Simulation summary

Crystal	Space group	Theory	Computed min. direct gap [eV]	measured
C₂H₇N₃S₂	No. 2	HSE06+D3(BJ)	2.584	-
krypton	No. 166	DFT-r2SCAN	8.050	Kr (solid, Fm-3m): band gap = 11.7 eV (from Wannier series limit, n=2 and 3 lines, optical exciton series)